Simulation summary

With HSE06, we obtain for Ni_Ti in lead zirconate titanate 50/50 in No. 160 a nearest-neighbour Ni–O distance, charge state +2 of 1.82 Å, a Ni dopant offset from the lattice site at q = +2 of 0.36 Å, a nearest-neighbour Ni–O distance, charge state -1 of 1.90 Å, a Ni dopant offset from the lattice site at q = -1 of 0.16 Å, a nearest-neighbour Ni–O distance, charge state -2 of 2.06 Å and a Ni dopant offset from the lattice site at q = -2 of 0.09 Å. With r2SCAN, we obtain for Ni_Mg in MgZnO2 in No. 26 (ordered alloy) a nearest-neighbour Ni–O distance, charge state +1 of 1.87 Å, a Ni dopant offset from the lattice site at q = +1 of 0.02 Å, a nearest-neighbour Ni–O distance, charge state 0 of 1.97 Å and a Ni dopant offset from the lattice site at q = 0 of 0.08 Å.